r²SCAN run on Mg2MnTi3O8 in No. 166 finished: bulk modulus = 172 GPa
r²SCAN+rVV10 run on CsAg3Hg2SnAs4Te2Se10 in No. 1 finished: bulk modulus = 26 GPa
r²SCAN run on KBa3Mn6Ga2As8 in No. 164 finished: bulk modulus = 49 GPa
r²SCAN run on Zr2BeB3 in No. 191 finished: bulk modulus = 206 GPa
r²SCAN run on Tc2GaAlGe2 in P4mm finished: bulk modulus = 187 GPa
r²SCAN run on ordered ZrSe0.25S0.75 in No. 187 finished: bulk modulus = 141 GPa
r²SCAN+U run on TlCuO in R-3c finished: bulk modulus = 20 GPa
r²SCAN run on PbHf(BO3)2 in R-3 finished: bulk modulus = 116 GPa
r²SCAN run on Gd2Fe3Ni7 in Cmmm finished: bulk modulus = 145 GPa
PBEsol run on Sr2NbO4 in No. 139 finished: bulk modulus = 140 GPa
r²SCAN+rVV10 run on Pt7S8 in Pmmm finished: bulk modulus = 119 GPa
r²SCAN+rVV10 run on V2O5 in No. 85 finished: bulk modulus = 38 GPa [observed: V2O5 (Pmmn): bulk modulus 50 GPa]
r²SCAN run on LiGaO2 in No. 8 finished: bulk modulus = 99 GPa
r²SCAN run on NaAg3NiPdO6 in R3c finished: bulk modulus = 136 GPa
PBEsol run on Ti4NbN4 in No. 87 finished: bulk modulus = 266 GPa
r²SCAN+D4 run on Nb2Si2P5 in R3m finished: bulk modulus = 57 GPa